Calculated properties

## Ti$_{2}$Ag (001) surface [I4/mmm, No. 139], 17.8 Å thin film
PBE+rVV10L results
calculated band gap: 0.00 eV

## GaAlO$_{3}$ [R3c, No. 161], neutral O vacancy, 40-atom supercell
PBEsol results
mean outward NN displacement Δr around the defect: -0.066 Å
greatest distance moved by any host atom: 0.491 Å

## HgCdZn2S4 [P3m1], Al substituting for Zn (site 2 of 2), 1 in 8
PBEsol results
substitutional energy: 0.36 eV

## Zr$_{2}$N [P4$_{2}$/mnm, No. 136], Nb-for-Zr substitution, 25% Nb-doped
AM05 results
electronic DOS in a window of about ±0.4 eV centered on the Fermi energy: 0.468 states/eV per atom

## Cd$_{3}$Zn$_{2}$S$_{2}$Se$_{3}$ (010) surface [Cm, No. 8], 4.2 Å thin film
PBE results
mean NN distance: 2.391 Å
distance between the top and bottom atomic planes of the slab: 3.251 Å
minimum atomic pair distance r$_{min}$: 2.296 Å

## LiYS2 [R-3m], (11-20) surface, 7.7 Å film
PBE results
electron affinity (EA): 2.81 eV

## CuO [P42/mmc], (101) surface, 10.3 Å film
PW91 results
electronic DOS in a window of about ±0.2 eV centered on the Fermi energy: 0.609 states/eV per atom

## TaWN$_{2}$ (11$\bar{2}$0) surface [P$\bar{6}$m2, No. 187], 8.7 Å thin film
r²SCAN results
specific surface energy: 2.24 J/m^2

## AgNiAl (110) surface [I4mm, No. 107], 8.5 Å thin film
optB88-vdW results
remark: doubtful: it includes the strain energy of another functional's geometry
specific surface energy: 1.41 J/m^2

## TiNbSi$_{4}$ [Amm2, No. 38], neutral Ti vacancy, 30 atoms per supercell, pure elements as reference
r²SCAN results
energy of formation: 2.18 eV

## ordered W$_{0.5}$Mo$_{0.5}$Te$_{2}$ [P$\bar{6}$m2, No. 187], Sb-for-Te substitution (next to 3 W), 1/16 substitution
LDA results
calculated widest gap in the density of states around E$_{F}$: 0.571 eV
calculated electronic gap between occupied and empty levels: 0.000 eV

## Hg$_{3}$S$_{2}$Te (11$\bar{2}$0) surface [P3m1, No. 156], 4.4 Å thin film
PBE results
electron affinity (EA): 4.18 eV

## 3C-SiC [F-43m], (110) surface, 4.6 Å film, hydrogen-capped
HSE06@PBE results
ionization energy: 5.86 eV

## MoO2-type TcO$_{2}$ (010) surface, 9.5 Å thin film
revPBE results
electronic DOS in a window of about ±0.2 eV centered on the Fermi energy: 0.546 states/eV per atom

## TiVO$_{4}$ [Cmcm, No. 63]
LDA results
net magnetization: 0.00 μ_B/atom

## YSc$_{2}$InN$_{4}$ [I$\bar{4}$m2, No. 119], Se-for-N substitution (next to 1 In, 3 Sc and 2 Y), 1/16 substitution
r²SCAN results
substitutional energy: 3.04 eV

## L12 Au3Ni [Pm-3m], (111) surface, 4.6 Å film
PBE results
remark: doubtful
electronic DOS in a window of about ±0.2 eV centered on the Fermi energy: 1.076 states/eV per atom

## zinc-blende InN
vdW-DF-C09 results
B$_{0}$: 123 GPa
measured: InN (wurtzite, P63mc): bulk modulus 139 GPa (from measured elastic constants)

## Hg2ZnTeS2 [Imm2]
PBE results
crystallographic density D$_{x}$: 6.625 g/cm^3
mean NN distance: 2.493 Å
a-axis lattice constant: 4.291 Å
b-axis length: 12.65 Å
length of lattice vector c: 6.078 Å
average distance d$_{avg}$ from Te to the 4 nearest atoms: 2.748 Å

## fluorite-type PtGa$_{2}$ (110) surface, 6.3 Å thin film
PBEsol results
mean NN distance: 2.541 Å
distance between the top and bottom atomic planes of the slab: 4.200 Å
minimum atomic pair distance r$_{min}$: 2.521 Å

## Ag2Mg4Ga2Se7S [Pm]
r²SCAN results
effective mass of electrons: 0.19 m_e

## zinc-blende InSb (110) surface, 11.6 Å thin film
LDA results
remark: doubtful: it includes the strain energy of another functional's geometry
specific surface energy: 0.55 J/m^2

## 2H-AgCoO$_{2}$, neutral Co vacancy, 32 atoms per supercell, pure elements as reference
r²SCAN+rVV10 results
energy of formation: 5.05 eV

## zinc-blende GaSb, Sn-for-Ga substitution, 1/16 substitution
PET-OMat-S (machine-learned potential) results
substitutional energy: 0.57 eV

## GaAl$_{2}$N$_{2}$As (100) surface [I$\bar{4}$m2, No. 119], 10.1 Å thin film
LDA results
specific surface energy: 0.93 J/m^2

## NbWMo$_{2}$S$_{8}$ [P3m1, No. 156], Sb-for-Mo substitution (site 2 of 2), 1/6 substitution
LDA results
remark: doubtful: it includes the strain energy of another functional's geometry
substitutional energy: 5.40 eV

## Cd2Zn3S5 [R3m]
AM05 results
ΔE$_{f}$: -0.61 eV per atom

## BaSrTi$_{2}$O$_{6}$ [P4mm, No. 99]
PBEsol results
a-axis lattice constant: 3.934 Å
length of lattice vector c: 7.952 Å

## HfFe6Ge6 [P6/mmm], (10-11) surface, 7.5 Å film
PBEsol results
remark: not the ground state
electronic DOS in a window of about ±0.2 eV centered on the Fermi energy: 0.921 states/eV per atom
spin polarization ratio near the Fermi energy: -19.60 %
largest local spin magnetic moment μ$_{spin}$: 1.922 μB

## Ti$_{2}$CSn MAX phase, Sb-for-Sn substitution, biaxially strained by +1.6% in the ordered crystal's own (0001) plane, 1 out of 8
r²SCAN+D3(BJ)+SOC results
electronic DOS in a window of about ±0.4 eV centered on the Fermi energy: 0.480 states/eV per atom

## zinc-blende CdTe [F-43m], neutral Cd-on-Te antisite, 32-atom cell
HSE06 results
net spin magnetization integrated over the cell: 0.000 μB
largest local spin magnetic moment μ$_{spin}$: 0.000 μB

## defect chalcopyrite CdGa$_{2}$S$_{4}$ [I$\bar{4}$, No. 82], neutral Cd vacancy, 35 atoms per supercell, pure elements as reference
PBE+D3 results
remark: doubtful: it includes the strain energy of another functional's geometry
energy of formation: 4.18 eV